In-Ga-Zn oxide (amorphous, 3:2:1 metal atomic ratio), O atom (bonded to 2 In and 1 Ga; 2.80 Å from the defect) at an O vacancy holding one H (charge +1; as H on metal; the missing O was bonded to 2 In, 1 Ga and 1 Zn; nearest metals Ga at 1.9 Å, Zn at 2.1 Å, In at 2.3 Å, In at 2.7 Å and In at 3.2 Å) by HSE06 on r2SCAN geometries (remark: such values missed their lab check; a learned potential made the glass) => electric quadrupole coupling constant C_Q of the O-17 nucleus 3.44 MHz
amorphous In-Zn oxide (In:Zn = 1:1), O atom (bonded to 3 In and 1 Zn at 2.10 to 2.34 Å), defect-free, quenched sample 7 by LAK on r2SCAN geometries (remark: such values missed their lab check; a learned potential made the glass) => electric quadrupole coupling constant C_Q of the O-17 nucleus -3.05 MHz